Crystal & Space group & System & Functional & Result \\
\hline
RhMoV$_6$ & Cmmm & - & HISS & electronic density of states near the Fermi level (within about 0.2 eV) 0.549 states/eV per atom \\
GaCu$_2$Zr & Fm$\bar{3}$m & under uniaxial strain of -1.5% in the [111] direction & r²SCAN & electronic density of states near the Fermi level (within about 0.2 eV) 0.280 states/eV per atom; average Fermi velocity 7.885 10⁵ m/s; energy difference ΔE with respect to the unstrained lattice 1.758 meV/atom; uniaxial stress (tension positive) -2.727 GPa \\